Computed values

HfO$_2$:(Al,Nb) in the polar Pca2₁ phase, on 6.25% and 6.25% of cation sites respectively (clamped to the polar phase's (001) plane at +2% biaxial strain, in its own lowest orientation, one quasi-random Hf28Al2Nb2O64 cell) was studied in r²SCAN+rVV10, where its effective coordination of O atoms equals 3.2 and its mean bond distance of O to its bonded neighbours equals 2.106 Å.
Within r²SCAN+rVV10, HfO$_2$ in the antipolar Pbca structure, dual-substituted on the cation sublattice with 9.38% Y and 9.38% P (stress-free, one quasi-random Hf26Y3P3O64 cell) is found to have an effective coordination of O atoms of 2.8 and a mean bond distance of O to its bonded neighbours of 2.015 Å.